cubic K2SiF6 [Fm-3m], (110) surface, 5.7 Å film
functional: r2SCAN meta-GGA
mean distance to the closest neighbouring atom: 1.915 angstrom
slab thickness between the outermost nuclei: 4.949 angstrom
closest atom–atom distance: 1.674 angstrom

InGaAsSb [R3m, no. 160], (112̄0) surface plane, 4.3 Å slab
functional: DFT-LDA
mean distance to the closest neighbouring atom: 2.500 angstrom
slab thickness between the outermost nuclei: 3.123 angstrom
closest atom–atom distance: 2.382 angstrom

CdZnO2 [R3m], (11-20) surface, 8.3 Å film
functional: DFT-LDA
mean distance to the closest neighbouring atom: 1.947 angstrom
slab thickness between the outermost nuclei: 7.054 angstrom
closest atom–atom distance: 1.833 angstrom

CoNiB₂ [Pmn2₁, no. 31], (100) surface plane, 4.5 Å slab
functional: GGA-PBEsol
mean distance to the closest neighbouring atom: 1.915 angstrom
slab thickness between the outermost nuclei: 2.882 angstrom
closest atom–atom distance: 1.791 angstrom